According to r2SCAN+rVV10, a surface Ga atom (bonded to 3 N, and to N of the adsorbate; level with the adsorbate-free surface's top heavy atom; one of 2 alike) beside the adsorbed product of the step N2H4 → NHNH2* + H* (N2H4 dissociates at a bond to H) on bare GaN (10-10) substrate (adsorption density 1.01 nm⁻²) (remark: the product may have lower forms) has a d_min(Ga–N) of 1.86 Å, a d_max(Ga–N) of 1.96 Å and a Ga(surface)-N(adsorbate) bond distance of 2.09 Å.